Si(100)-(2×1):H with H–Si–Si–H dimers, surface Si atom (bonded to 4 Si; 1.2 Å below the surface's top heavy atom; one of 8 alike); PBEsol ΔSCF on r2SCAN+rVV10 geometries; core-level Si 2p3/2 binding energy (from the vacuum level, calibrated to one measured line) 104.02 eV; core-level Si 2p3/2 binding-energy shift (relative to the substrate's own line) 0.03 eV
amorphous SiO2 bearing 4.1 silicon-bound CH3 groups per square nanometer, surface Si atom (bonded to 4 O, and to C of the adsorbate; 3.3 Å below the adsorbate-free surface's top heavy atom) beside intact adsorbed 1,3-dimethylimidazol-2-ylidene, adsorption density 0.69 nm⁻²; PBEsol ΔSCF on r2SCAN+rVV10 geometries (remark: its lab check passed, but had no case like this; one small patch, and a learned potential made the glass); core-level Si 2p3/2 binding energy (from the vacuum level of the adsorbate-free surface, calibrated to one measured line) 107.44 eV; core-level Si 2p3/2 binding-energy shift (relative to the substrate's own line) -0.39 eV